Simulation summary

| Compound | System | Functional | Remark | Quadrupole coupling C_Q of ¹⁷O [MHz] |
|---|---|---|---|---|
| amorphous InGaZnO4 | O atom (bonded to 1 In, 1 Ga and 1 Zn; 3.04 Å from the defect) at an O vacancy (charge +2; the missing O was bonded to 2 In and 1 Ga; nearest metals In at 2.3 Å, In at 2.5 Å, Ga at 3.0 Å, In at 3.2 Å and Ga at 3.4 Å) | HSE06 on r2SCAN geometries | such values missed their lab check; a learned potential made the glass | 5.24 |